Simulation summary

Calculations on HfZr5Cu10 (I4/mmm, tetragonal) with r2SCAN yield a calculated bandgap energy of 0.00 eV.
With r2SCAN, we obtain for Y5Ir4Ni (110) (P4/mmm, tetragonal) (4.7-Å-thick slab) a workfunction of 3.18 eV.
With r2SCAN, we obtain for TiAu3Zn2 (110) (P4/mmm, tetragonal) (10.8-Å-thick slab) a D(E) averaged from about 0.2 eV below to about 0.2 eV above E_F of 0.465 states/eV per atom and a largest local magnetic moment (spin contribution) of 1.244 μ_B.
With HSE06, we obtain for a film, in (100) orientation, of Pt2ZnGa2 (approximately 14 Å thick, indexed in the unit cell of the ordered structure) a D(E) averaged from about 0.2 eV below to about 0.2 eV above E_F of 0.292 states/eV per atom.
With PBEsol, we obtain for Ba2ScBiO6 (R-3) (remark: doubtful) a directionally averaged hole effective mass (harmonic mean) of 2.319 m_0.
With HSE12s, we obtain for a substitutional Sn impurity at the Sb site in a sheet of BiSbSeTe2 (substituted fraction x = 1/7) (remark: doubtful) an ionization energy of 5.27 eV.
Calculations on Mg3Au2InGe3 (Cm, monoclinic) with r2SCAN yield a D(E) averaged from about 0.4 eV below to about 0.4 eV above E_F of 0.296 states/eV per atom.
With mBEEF, we obtain for neutral antisite Ge on the Pd sublattice in Ca3PdGa3Ge2 (P31m, trigonal) (54-atom supercell) a D(E) averaged from about 0.4 eV below to about 0.4 eV above E_F of 0.255 states/eV per atom.
With r2SCAN, we obtain for Ir2Rh (P4/mmm) an a of 2.707 Å, a lattice parameter c of 11.49 Å, a density of 19.21 g cm⁻³, a mean nearest-neighbor separation of 2.702 Å and a closest atom–atom distance of 2.699 Å.
Calculations on a substitutional Mo impurity at the Ta site (site 2 of 2) in Ti3Ta2NbRu6 (P4mm, tetragonal) (substituted fraction x = 1/4) with r2SCAN yield an a of 4.330 Å, a lattice parameter c of 9.585 Å, a doped-site bond distance d_avg, averaged over the 8 nearest neighbours of 2.759 Å and a lattice volume change on a per-atom basis of -0.597 %.
With HSE06, we obtain for neutral F in an interstitial position in KHSe3 (P-1, triclinic) (30-atom supercell) a calculated max. energy gap near E_F of 1.590 eV and a calculated energy gap between occupied and unoccupied states of 0.000 eV.
Calculations on a substitutional O impurity at the N site (site 2 of 4) in Sc5InN6 (Pmmm, orthorhombic) (substituted fraction x = 1/12) with LDA yield a calculated max. energy gap near E_F of 0.457 eV and a calculated energy gap between occupied and unoccupied states of 0.000 eV.
Calculations on 1T-Ta2CS2 (P-3m1) with PET-OMAD-S (machine-learned potential) (remark: doubtful: it includes the strain energy of another functional's geometry) yield an E_f of -1.02 eV atom⁻¹.
With PBEsol, we obtain for Ca3Pd2Au (010) (Cmmm, orthorhombic) (14.8-Å-thick slab) a workfunction of 2.78 eV.
With vdW-DF2, we obtain for a (10-10) film of LaNi2Ga (about 11 Å thick (on the ordered crystal's own axes), with Lu for the outermost La) a workfunction of 3.59 eV.
Calculations on a substitutional Ni impurity at the Cu site (next to 4 Cu and 8 Rh) in Rh4Cu5 (I4/mmm, tetragonal) (substituted fraction x = 1/15) with N12 yield a D(E) averaged from about 0.4 eV below to about 0.4 eV above E_F of 1.133 states/eV per atom.
With r2SCAN, we obtain for PtCuAl6 (P4/mmm, tetragonal) an a of 3.951 Å and a lattice parameter c of 7.647 Å.
Calculations on Co2PtCu4Al3 (P3m1, trigonal) with r2SCAN yield an a of 4.062 Å and a lattice parameter c of 9.999 Å.
With r2SCAN, we obtain for neutral H in an interstitial position in CsSnGaF6 (P1, triclinic) (27-atom supercell, elemental reference states) (remark: doubtful: it includes the strain energy of another functional's geometry) a defect formation energy of 1.69 eV.
Calculations on a substitutional Sb impurity at the S site (site 1 of 2) in a sheet of ZrS2Br2 (25% Sb-doped) with HSE06 (remark: doubtful) yield an ionization energy of 5.96 eV.
Calculations on La2Pd4AgSi3 (P-4m2) with AM05 yield a D(E) averaged from about 0.4 eV below to about 0.4 eV above E_F of 0.579 states/eV per atom.
With PBEsol, we obtain for HgGa2Po4 (101) (I-42m, tetragonal) (11.0-Å-thick slab) a surface energy γ of 0.35 J m⁻².
With HSE06, we obtain for YTiIr2Al (I-4m2) a D(E) averaged from about 0.2 eV below to about 0.2 eV above E_F of 0.530 states/eV per atom.
With HSE06, we obtain for a film, in (10-10) orientation, of CsVMo2O8 (thickness ≈ 15 Å, Cr substituted for the outermost Mo) a largest local magnetic moment (spin contribution) of 1.528 μ_B.
Calculations on Fe substituting for Ge in AgGeSiP3 (Cm) (25% Fe) with WC yield a D(E) averaged from about 0.4 eV below to about 0.4 eV above E_F of 0.249 states/eV per atom and a spin polarisation in the vicinity of the Fermi level of 2.97 %.
Calculations on Fe6Co2N (101) (I4/mmm, tetragonal) (12.3-Å-thick slab) with r2SCAN yield a surface energy γ of 2.43 J m⁻².
With HSE06, we obtain for Li4SeO5 (001) (C2/c, monoclinic) (11.6-Å-thick slab) a calculated lowest direct bandgap of 5.052 eV.
With vdW-DF2, we obtain for MgZr2Pt2 (P4/mbm, tetragonal) a D(E) averaged from about 0.4 eV below to about 0.4 eV above E_F of 0.659 states/eV per atom.
Calculations on a substitutional Sb impurity at the Ti site in Ti3AlC (C2/m, monoclinic) (substituted fraction x = 1/21) with r2SCAN yield a D(E) averaged from about 0.4 eV below to about 0.4 eV above E_F of 0.675 states/eV per atom.
Calculations on Rb2NaLaF6 (100) (I4/m, tetragonal) (6.3-Å-thick slab) with HISS (remark: doubtful: it includes the strain energy of another functional's geometry) yield a surface energy γ of 0.28 J m⁻².
With PBEsol, we obtain for Ti substituting for Cu in CuBC4N4 (P-43m) (1 in 4) a net spin magnetization integrated over the cell of 1 μ_B and a largest local magnetic moment (spin contribution) of 0.477 μ_B.
With r2SCAN, we obtain for Sr3Cr2O8 (R-3m, rhombohedral) (remark: doubtful: differences from other cells or methods may come from unequal k-meshes, smearings or other settings) a largest local magnetic moment (spin contribution) of 0.857 μ_B.